Task: estimate the DFT-PBEsol result for B2 C1 Ta3 in #38.
Answer: DOS within ~0.4 eV of EF 0.400 states/eV per atom

Q: What does rev-vdW-DF2 give for C5 Ge3 Pb2 Si6 in #156?
A: The DOS within ~0.4 eV of EF is 0.263 states/eV per atom.

Q: What does PBE+D3(BJ) give for ordered GeS₁.₂₅Se₀.₇₅ in #156?
A: The DOS within ~0.4 eV of EF is 0.184 states/eV per atom.

Q: What does DFT-PBEsol give for Ba1 Nb3 O9 Sr2 in #123 (ε_biax = -2.25% in the (001) plane, all other strains zero) (remark: doubtful)?
A: The DOS within ~0.4 eV of EF is 0.220 states/eV per atom and the E_strain is 21.14 meV atom⁻¹.

Q: What does WC give for TiIr3O8 in C2/m?
A: The DOS within ~0.4 eV of EF is 0.411 states/eV per atom.

Q: What does DFT-PBE give for Au2 Cu1 In3 Sn6 in #164 (keeping the Pd₃Au₂CuSn₆ lattice)?
A: The DOS within ~0.4 eV of EF is 0.369 states/eV per atom.

Task: estimate the DFT-r2SCAN result for Sr3HfNb2O9 in P4/mmm.
Answer: DOS within ~0.4 eV of EF 0.169 states/eV per atom

Task: estimate the DFT-PBE result for Cl1 Nb1 P1 in #187 (3 GPa).
Answer: DOS within ~0.4 eV of EF 0.611 states/eV per atom